DFT results

Calculations on Cd2ZnS3 [Imm2] with r2SCAN yield a powder d of 11.8 pm/V, a largest d with pump and harmonic polarised alike of 17.2 pm/V and a Miller ratio of 0.129 pm/V. With r2SCAN, we obtain for Sr2Sn3O8 [P63mc] a powder d of 0.74 pm/V, a largest d with pump and harmonic polarised alike of 1.77 pm/V and a Miller ratio of 0.053 pm/V. Calculations on langasite-type BNGS with r2SCAN yield a powder d of 0.89 pm/V, a largest d with pump and harmonic polarised alike of 1.29 pm/V and a Miller ratio of 0.066 pm/V. With r2SCAN, we obtain for AgIn5Te8 [P-42m] a powder d of 116 pm/V, a largest d with pump and harmonic polarised alike of 158 pm/V and a Miller ratio of 0.199 pm/V. Calculations on BSeF [R3m] with r2SCAN yield a powder d of 2.88 pm/V, a largest d with pump and harmonic polarised alike of 3.48 pm/V and a Miller ratio of 0.070 pm/V. With r2SCAN, we obtain for ZnIn2Te2Se2 [C2] a powder d of 61.8 pm/V, a largest d with pump and harmonic polarised alike of 104 pm/V and a Miller ratio of 0.189 pm/V. Calculations on defect chalcopyrite HgIn2Te4 [I-4] with r2SCAN yield a powder d of 123 pm/V, a largest d with pump and harmonic polarised alike of 168 pm/V and a Miller ratio of 0.186 pm/V. With r2SCAN, we obtain for zinc-blende magnesium telluride a powder d of 8.80 pm/V, a largest d with pump and harmonic polarised alike of 12.0 pm/V, a refractive index of 2.227 and a Miller ratio of 0.142 pm/V. With r2SCAN, we obtain for rhombohedral perovskite cesium germanium chloride a powder d of 7.54 pm/V, a largest d with pump and harmonic polarised alike of 12.6 pm/V and a Miller ratio of 0.303 pm/V. With r2SCAN, we obtain for SrCuGaF6 [C2] a powder d of 2.37 pm/V, a largest d with pump and harmonic polarised alike of 5.25 pm/V and a Miller ratio of 1.003 pm/V. Calculations on B2AsP [I-42d] with r2SCAN yield a powder d of 10.6 pm/V, a largest d with pump and harmonic polarised alike of 14.5 pm/V and a Miller ratio of 0.020 pm/V. With r2SCAN, we obtain for tetragonal silver cadmium iodide [I-42m] a powder d of 8.21 pm/V, a largest d with pump and harmonic polarised alike of 11.2 pm/V and a Miller ratio of 0.191 pm/V. Calculations on Ag4ZrSe4 [I-42m] with r2SCAN yield a powder d of 23.3 pm/V, a largest d with pump and harmonic polarised alike of 31.9 pm/V and a Miller ratio of 0.111 pm/V. Calculations on rubidium tetraphenylborate [I-42m] with r2SCAN yield a powder d of 0.43 pm/V, a largest d with pump and harmonic polarised alike of 0.58 pm/V and a Miller ratio of 0.083 pm/V. Calculations on ordered BeGeAs1.5P0.5 [C2] with r2SCAN yield a powder d of 39.5 pm/V, a largest d with pump and harmonic polarised alike of 61.5 pm/V and a Miller ratio of 0.043 pm/V. With r2SCAN, we obtain for lithium iodate [Pna2_1] a powder d of 5.64 pm/V, a largest d with pump and harmonic polarised alike of 7.25 pm/V and a Miller ratio of 0.552 pm/V. Calculations on K2SrCdSb2 [Pmc21] with r2SCAN yield a powder d of 36.0 pm/V, a largest d with pump and harmonic polarised alike of 76.4 pm/V and a Miller ratio of 0.081 pm/V. With r2SCAN, we obtain for γ-barium pentafluoroaluminate a powder d of 0.22 pm/V, a largest d with pump and harmonic polarised alike of 0.40 pm/V and a Miller ratio of 0.123 pm/V. Calculations on SrAg2SiSeS3 [P1] with r2SCAN yield a powder d of 4.02 pm/V, a largest d with pump and harmonic polarised alike of 7.38 pm/V and a Miller ratio of 0.033 pm/V. With r2SCAN, we obtain for YNiSb [F-43m] a powder d of 167 pm/V, a largest d with pump and harmonic polarised alike of 229 pm/V, a refractive index of 4.084 and a Miller ratio of 0.043 pm/V. Calculations on silver thioarsenate [I-42m] with r2SCAN yield a powder d of 55.2 pm/V, a largest d with pump and harmonic polarised alike of 75.4 pm/V and a Miller ratio of 0.159 pm/V. Calculations on LaInGeS4 [P21] with r2SCAN yield a powder d of 9.63 pm/V, a largest d with pump and harmonic polarised alike of 16.1 pm/V and a Miller ratio of 0.059 pm/V. With r2SCAN, we obtain for chalcopyrite CuBS2 a powder d of 6.23 pm/V, a largest d with pump and harmonic polarised alike of 8.51 pm/V and a Miller ratio of 0.020 pm/V. With r2SCAN, we obtain for Na3AsS3 [P213] a powder d of 0.36 pm/V, a largest d with pump and harmonic polarised alike of 0.49 pm/V, a refractive index of 2.037 and a Miller ratio of 0.011 pm/V.